Task: estimate the MACE-MPA-0 (machine-learned potential) result for In5RhCe in P4/mmm, #123 ((001)-plane biaxial strain: -3.6%).
Answer: volume 23.0 Å^3/atom

Task: estimate the DFT (PBEsol) result for ordered Sc0.8In0.2N in R-3m, #166 ((0001)-plane biaxial strain: +1.5%, cell clamped out of plane).
Answer: average in-plane normal stress (+ tensile, − compressive) 7.371 GPa

Task: estimate the MACE-MPA-0 (machine-learned potential) result for Ge2Bi2Te5 in Cm, #8 (remark: without LO-TO splitting).
Answer: highest optical phonon frequency at Γ 156 1/cm

Task: estimate the PBE+SOC result for AlCaAgAs2 in Pmmm, #47.
Answer: DOS near EF (about ±0.2 eV) 0.342 states/eV per atom